Within HSE06 on r2SCAN geometries, an O atom (neighbours Ga at 1.87 Å (which has 4 O), Ga at 1.88 Å (5 O), Zn at 1.99 Å (4 O); 2.63 Å from the defect) at interstitial H (charge 0; as H on metal; nearest metals Zn at 1.8 Å, Zn at 1.9 Å, Ga at 2.5 Å, Zn at 2.8 Å and Ga at 3.2 Å) in a-InGaZnO4 cooled at a rate of 3 × 10¹² K/s (remark: a learned potential made the glass; the structure isn't a minimum in HSE06; this form is never the stable one in HSE06) is found to have a s contribution to the local spin moment in the PAW sphere of 0.003 electrons and a p component of the local spin magnetization in the PAW sphere of 0.057 electrons.